Calculated properties

Within DFT-HSE06, substitutional gallium on the aluminum site in HfRuCoAl in F4̄3m, #216 (1 of 8 replaced) is found to have a N(E) within ~0.4 eV of EF of 0.033 states/eV per atom.

Ti₂GaC in R3m, #160 was studied in r²SCAN+SOC, where its N(E) within ~0.4 eV of EF equals 0.373 states/eV per atom.

Within DFT-HSE06, substitutional platinum on the rhodium site in MgRh₂ in Fd3̄m, #227 (1 of 16 replaced) is found to have a N(E) within ~0.4 eV of EF of 0.552 states/eV per atom.

Ni4Cu3Al in Pmm2 was studied in DFT-PBEsol, where its N(E) within ~0.4 eV of EF equals 0.808 states/eV per atom.

Substitutional vanadium on the tin site in ζ′-Au₅Sn (1 of 4 replaced) was studied in DFT-r2SCAN (remark: doubtful), where its N(E) within ~0.4 eV of EF equals 0.380 states/eV per atom, its net spin magnetisation per cell equals 2.624 μ_B and its largest single-site spin moment (m_max) equals 2.481 μ_B.

Within MS-PBEl, HfZrPtTe₆ in P3m1, #156 is found to have a N(E) within ~0.4 eV of EF of 0.272 states/eV per atom.

Substitutional gallium on the indium site in CrPd₆In in Pmmm, #47 (1 of 4 replaced) was studied in DFT-HSE06, where its N(E) within ~0.4 eV of EF equals 0.556 states/eV per atom, its net spin magnetisation per cell equals 0.000 μ_B and its largest single-site spin moment (m_max) equals 3.598 μ_B.

Within DFT-HSE06, a neutral vacancy on the niobium sublattice in NbMoO₄ in I4̄m2, #119 (30-atom supercell) (remark: doubtful: the run may have ended in a false, metastable or unconverged electronic or spin state) is found to have a N(E) within ~0.4 eV of EF of 0.295 states/eV per atom.

Within HISS, HfZrSnS2Te3Se in Cm is found to have a N(E) within ~0.4 eV of EF of 0.196 states/eV per atom.

CaPt3PdB in P6/mmm was studied in TM, where its N(E) within ~0.4 eV of EF equals 0.445 states/eV per atom.

Ag₇Cu in I4/mmm, #139 was studied in DFT (LDA), where its N(E) within ~0.4 eV of EF equals 0.280 states/eV per atom.

TaPt in P4/nmm was studied in DFT (LDA), where its N(E) within ~0.4 eV of EF equals 0.513 states/eV per atom.

Substitutional phosphorus on the tellurium site in InTeS in Cmcm, #63 (1 of 12 replaced) was studied in DFT-r2SCAN, where its N(E) within ~0.4 eV of EF equals 0.153 states/eV per atom.

A neutral Mg-on-Co antisite in MgVRuCo in F-43m (32-atom cell) was studied in DFT-r2SCAN (remark: doubtful: the average over energy may be far from the value at the Fermi level itself, and can even change the other way), where its N(E) within ~0.4 eV of EF equals 0.386 states/eV per atom.

Within BEEF-vdW, Co7Ag5Cu2 in P3m1 is found to have a N(E) within ~0.4 eV of EF of 0.736 states/eV per atom, a spin polarization near the Fermi level of -60.35 % and a largest single-site spin moment (m_max) of 1.758 μ_B.

Substitutional strontium on the barium site in Ba₂CdReO₆ in Fm3̄m, #225 (1 of 8 replaced) was studied in HSE03, where its N(E) within ~0.4 eV of EF equals 0.045 states/eV per atom, its spin polarization near the Fermi level equals 96.28 %, its net spin magnetisation per cell equals 4 μ_B and its largest single-site spin moment (m_max) equals 0.528 μ_B.

Within TASK, Hf₃Fe₂In₃ in P31m, #157 is found to have a N(E) within ~0.4 eV of EF of 0.668 states/eV per atom.

A neutral Si vacancy (site 1 of 2) in SnSi3C2Ge2 in Fmm2 (32-atom cell) was studied in DFT-HSE06 (remark: doubtful: the cells may differ in a second way, such as a distortion that only some of them made, so their differences needn't come from the stated change), where its N(E) within ~0.4 eV of EF equals 0.166 states/eV per atom.

A neutral vacancy on the niobium sublattice (site 4 of 4) in Nb₄WSe₁₀ in Cm, #8 (45-atom supercell) was studied in rev-vdW-DF2, where its N(E) within ~0.4 eV of EF equals 0.610 states/eV per atom.

Substitutional manganese on the titanium site (site 1 of 2) in Ta₃NbTi₂C₆ in P3m1, #156 (1 of 8 replaced) was studied in DFT-HSE06, where its N(E) within ~0.4 eV of EF equals 0.275 states/eV per atom, its spin polarization near the Fermi level equals 7.95 %, its net spin magnetisation per cell equals 3.804 μ_B and its largest single-site spin moment (m_max) equals 3.668 μ_B.

Within WC, HfTi₄S₄Se₆ in P3m1, #156 is found to have a N(E) within ~0.4 eV of EF of 0.351 states/eV per atom.

Within SCAN+rVV10, a neutral vacancy on the palladium sublattice (14-fold site) in MgTi₂Pd₄Zn in R3̄m, #166 (32-atom supercell) is found to have a N(E) within ~0.4 eV of EF of 0.717 states/eV per atom.

Within HISS, substitutional oxygen on the nitrogen site in Ti₄InBiN₂ in P6̄m2, #187 (1 of 8 replaced) is found to have a N(E) within ~0.4 eV of EF of 0.410 states/eV per atom.

Substitutional cadmium on the tin site in zeta-Cu₁₀Sn₃ in P6₃/m, #176 (1 of 6 replaced) was studied in DFT-HSE06 (remark: doubtful), where its N(E) within ~0.4 eV of EF equals 0.166 states/eV per atom.